gas-phase dissociative ionization e⁻ + P(NMe2)2 → P(NMe2) + NMe2⁺ (rearranged) + 2 e⁻; ωB97M-V//ωB97X-D3(BJ) (remark: not checked against measurements); thermochemical threshold at 0 K 8.47 eV
subsurface interstitial H under the stepped Ir(211) surface, the most weakly bound atom of an adsorbed layer of 15.1 H atoms/nm² (11 per cell), with the others left on the surface, most stable site up to 2.15 Å deep; rev-vdW-DF2; smallest of the three hydrogen vibration frequencies in the rigid-lattice approximation 689 cm⁻¹; H vibrational frequency (second highest of three modes, frozen lattice) 1053 cm⁻¹; highest of the three vibrational frequencies of H (host atoms fixed) 1108 cm⁻¹
amorphous InGaZnO4 with no surface termination, one impact of a neutral 25 eV H atom, θ = 0°, aim point 0.1 Å from the topmost In atom, impact parameters 1.69 Å to O at the top and 0.10 Å to In at 1.2 Å below the top, T = 0 K; r²SCAN molecular dynamics (remark: the pseudopotentials make the closest collision's repulsion too high; one trajectory, not a mean; a learned potential made the glass); final kinetic energy of the remaining atoms after 70 fs 0.35 eV; ΔPE at the last time step (70 fs) 0.52 eV; cumulative energy removed by heat-bath damping at the end of the run (t = 70 fs) 0.00 eV
reaction of GeH3-H with aqueous H3O⁺ that breaks the Ge-H bond by acid hydrolysis, adduct-free direct pathway, 1 M etchant, 3 added explicit waters; ωB97M-V/SMD//B3LYP-D4 (remark: this method missed its lab check); electronic energy of the reactant complex relative to the isolated reactants -15.9 kJ/mol; electronic energy of the transition state with respect to the isolated reactants, Ge-O bond forming while Ge-H breaks with transfer of 2 H 96.6 kJ/mol; E_elec(PC) rel. to isolated reactants -3.9 kJ/mol
[Sc(C2HO4)(H2O)5]2+ (solvent: water), pentagonal bipyramidal, singlet, ligand bound by 2 carboxyl O, protonated at carboxyl O; ligand, in any protonation state: oxalate; B3LYP-D4/C-PCM with 12 explicit outer waters; average Sc–O(carboxyl) bond length 2.219 angstrom; d_avg(Sc–OH₂) 2.164 angstrom; n_HB donated to outer-shell waters 11; number of hydrogen bonds accepted from outer-sphere water molecules 3
amorphous In-Ga-Zn oxide (In:Ga:Zn = 3:2:1), O atom (bonded to 1 In and 2 Ga; 2.74 Å from the defect) at an O vacancy (charge 0; the missing O was bonded to 2 In and 2 Ga; nearest metals Ga at 1.7 Å, Ga at 1.8 Å, In at 2.0 Å, In at 2.4 Å and In at 3.5 Å); DFT (r2SCAN) (remark: such values missed their lab check; a learned potential made the glass; includes a lasting rearrangement of the glass); C_Q(¹⁷O) 4.84 MHz; EFG asymmetry parameter η 0.55
α-Al2O3, H_i–Zn_Al center, charge +1, spin 1/2, about C1 symmetry, nucleus: Zn with 4 O at 1.83 to 2.23 Å and 1 H at 2.03 Å, part of the defect, 2.59 Å from the atom with the most spin; hybrid DFT (HSE06) (remark: the isotropic part lacks core polarization); smallest-magnitude principal value of the ⁶⁷Zn hyperfine tensor -6.18 MHz; principal component of A(⁶⁷Zn) with the second-largest absolute value -8.77 MHz; ⁶⁷Zn principal hyperfine coupling constant (largest in magnitude) -10.8 MHz
vitreous TiSi2O6, reaction Si-O + H2O → Si-OH + H-O of one molecule with one Si-O bond, at one 1.66 Å bond between the attacked Si (bonded to 4 O) and the leaving O (bonded to 1 Si and 1 Ti, bond angle 142°), selected for its low transition state; transition-state theory on r²SCAN+rVV10 (remark: not checked against measurements; a learned potential made the glass; other bonds change too; the search is unsure in glasses with a metal; rough, as the saddle's unstable mode wasn't resolved; no tunnelling or back reaction); decadic logarithm of the rate coefficient in s⁻¹ for a molecule in the site neighbouring the bond at 400 °C 10.2; decadic logarithm of the rate coefficient in s⁻¹ for a molecule in the site neighbouring the bond at 900 °C 11.4
wurtzite GaN in #186, Be_Ga–As_N center, charge 0, spin 1/2, about Cs symmetry, nucleus: Ga with 4 N at 1.97 to 1.98 Å, 3.14 Å from the atom with the most spin; PBEsol on HSE06 geometries (remark: the isotropic part lacks core polarization); A_iso(⁶⁹Ga) -11.0 MHz; ⁶⁹Ga anisotropic hyperfine parameter b (A∥ = a + 2b) 1.32 MHz
monoclinic HfO2 in P21/c, F on O's site next to Y on Hf's site, charge -1, spin 1/2, on the O site with 3 Hf at a mean 2.08 Å, about C1 symmetry, nucleus: Hf with 7 O at 2.07 to 2.25 Å, 3.19 Å from the atom with the most spin; r²SCAN on HSE06 geometries (remark: hardly checked against measurements for such a metal; the orbital term is left out, and may be large; the isotropic part lacks core polarization); isotropic component of the ¹⁷⁷Hf hyperfine tensor -25.3 MHz; dipolar ¹⁷⁷Hf hyperfine coupling constant T (A∥ = a_iso + 2T) 5.20 MHz
beta-N4Si3, Pd_Si center, charge -1, spin 3/2, about Cs symmetry, nucleus: N with 3 Si at 1.75 Å, 2.94 Å from the atom with the most spin; hybrid DFT (HSE06) (remark: the ground state is unsure); ¹⁴N Fermi contact hyperfine constant 2.06 MHz; nitrogen-14 anisotropic hyperfine parameter (A∥ − a)/2 0.78 MHz; C_Q(¹⁴N) -2.15 MHz; EFG asymmetry parameter η 0.05; site spin magnetisation (Voronoi-cell integration) 0.039 electrons; site-projected net spin of s character (PAW sphere) 0.002 electrons
bixbyite In2O3 in Ia-3, N on O's site next to a vacancy of O, net spin 1 μB at charge +2 and 0 μB at charge +1, in a metastable form at charge +1; hybrid DFT (HSE06) (remark: one charge is never the lowest (negative U); such barriers missed their lab check, and real ones can be far lower); classical barrier for electron capture at charge state +2 (configuration-coordinate diagram) 0.04 eV; Marcus activation energy for electron capture by the defect in charge state +2 0.04 eV